Computed values

Ir1 Pt1 Si2 (space group Pmc2₁, no. 26) was studied in r²SCAN+rVV10, where its electronic density of states near the Fermi level (within about 0.2 eV) equals 0.131 states/eV per atom.
Within HISS, Al1 Ce2 O6 Ti1 (space group R-3, no. 148) is found to have a highest spin moment of any atom of 0.950 μ_B.
Ag1 Al1 Se2 (space group P3m1, no. 156) (-1.5% biaxial strain in the (0001) plane) was studied in r²SCAN, where its theoretical energy band gap equals 1.39 eV. In the lab, unstrained Ag1 Al1 Se2 (chalcopyrite, I-42d) shows a band gap of 2.55 eV.
Cd1 Hg1 S5 Zn3 (space group R3m, no. 160) was studied in GGA-PBEsol, where its average electron effective mass equals 0.12 m0.
Sb3 Sc4 Se1 (space group Pm-3m, no. 221) was studied in r²SCAN, where its formation energy equals -1.30 eV per atom.
Within LAK, Mg1 Ni1 P1 (space group P4/nmm, no. 129) is found to have a theoretical energy band gap of 0.00 eV.
Within GGA-PBEsol, Sn3Si5GeC3 (space group Cm) is found to have a lowest ω_opt(Γ) (< 0 if imaginary) of 94.84 1/cm.
Within DD-r²SCANH, Cs1 F7 Lu1 Y1 (space group Amm2, no. 38) (on the lattice of CsLuScF7) is found to have a theoretical energy band gap of 12.01 eV.
Within MACE-MPA-0 (machine-learned potential), Y2InSc3O6 (space group C2/m) is found to have a volume per atom of 16.9 Å^3/atom.
Cs1 Rb1 Te1 (space group F-43m, no. 216) was studied in HSE (remark: without LO-TO splitting), where its highest optical phonon frequency at Γ equals 74 1/cm.
Cs1 S2 Sc1 (space group R-3m, no. 166) was studied in GGA-PBEsol, where its direction-averaged n(0) equals 2.482 and its linear birefringence (e-ray index minus o-ray index) equals -0.234.
Within EAM (force field), L12 Pt₃Ag (space group Pm-3m, no. 221) (+1.6% biaxial strain in the (001) plane) is found to have a strain energy Es of 4.935 meV atom⁻¹ and an avg. in-plane stress (+ = tension) of 3.134 GPa.
Within TM, Al1 In2 Mg1 (space group F222, no. 22) is found to have a volume per atom of 21.2 Å^3/atom.
Hg1 S2 Zn1 (space group Pmn2₁, no. 31) was studied in GGA-PBEsol (remark: doubtful: two programs disagree under PBEsol), where its mean phonon thermal conductivity κph at 300 K, excluding phonon-isotope scattering equals 2.156 W m-1 K-1.
Within r²SCAN, hcp Ir (+3.6% biaxial strain in the (11-20) plane, other dimensions held) is found to have an electronic density of states near the Fermi level (within about 0.2 eV) of 1.294 states/eV per atom, a ⟨vF⟩ of 5.039 10⁵ m/s, a strain energy Es of 91.34 meV atom⁻¹ and an avg. in-plane stress (+ = tension) of 25.73 GPa.
Within HSE, Al1 Au2 Y1 (space group Fm-3m, no. 225) (on the lattice of ZrAu2Al) is found to have an electronic density of states near the Fermi level (within about 0.2 eV) of 0.319 states/eV per atom and a ⟨vF⟩ of 9.876 10⁵ m/s.
Mo4 Nb2 W3 (space group P-3m1, no. 164) was studied in HSE12s, where its volume per atom equals 15.9 Å^3/atom.
C3 W4 (space group R3m, no. 160) was studied in GGA-PBEsol (remark: without LO-TO splitting), where its highest optical phonon frequency at Γ equals 726 1/cm.
Within r²SCAN, Ba1 Cd1 In1 Pt2 (space group F222, no. 22) is found to have a formation energy of -0.72 eV per atom.
Within vdW-DF, Br1 In1 O4 Sb2 (space group P4/mmm, no. 123) is found to have a theoretical lowest direct bandgap of 1.781 eV.
Al2 N2 Nb1 Ti3 (space group P3m1, no. 156) was studied in PET-MAD-S 1.6 (machine-learned potential) (remark: without LO-TO splitting), where its highest optical phonon frequency at Γ equals 597 1/cm.
Ag1 Hf4 Zn1 (space group P4/mmm, no. 123) was studied in HSE, where its electronic density of states near the Fermi level (within about 0.2 eV) equals 0.388 states/eV per atom.
Within r²SCAN+D3(BJ)-ATM, Ag2TeI4 (space group I4/m) (-0.8% biaxial strain in the (100) plane) is found to have a strain energy Es of 0.485 meV atom⁻¹ and an avg. in-plane stress (+ = tension) of -0.271 GPa.
Within GGA-PBEsol, Cd1 In5 (space group P4/mmm, no. 123) is found to have a bulk elastic modulus of 46 GPa.